Computed values

1. In2Fe in Fmmm: GGA-PBEsol DOS near EF (about ±0.4 eV) 0.750 states/eV per atom, highest spin moment of any atom 2.109 μB